## CrMoW (P3m1, #156)
r2SCAN results
average DOS within approximately ±0.2 eV of the Fermi level: 0.517 states/eV per atom